1. BN, Si-on-B substitution (Si_B) in a sheet, substitution level 1/16: LDA M_tot per cell 1 μB, maximum atom-resolved spin moment 0.248 μB
2. wurtzite AlN (P6₃mc), neutral Al self-interstitial (Alᵢ), cell size N_atoms = 36: PBE (remark: doubtful: the moment doesn't fit the electron count, so bands are partly filled on this k-mesh) M_tot per cell 0.710 μB, maximum atom-resolved spin moment 0.031 μB
3. Ge₃N₈Si₃ (C2), C-on-N substitution (C_N) (site 2 of 4), substitution level 1/16: PBEsol M_tot per cell 0.999 μB, maximum atom-resolved spin moment 0.342 μB
4. α-MgCl2 (R-3m), Se substituting for Cl, under +2% of biaxial strain in the (0001) plane, 3.12% Se: PBEsol+D3(BJ) M_tot per cell 1 μB, maximum atom-resolved spin moment 0.686 μB